Calculated properties

| crystal | method | mean atomic volume [Å³/atom] |
|---|---|---|
| MAX-phase InNZr₂ | r²SCAN | 17.5 |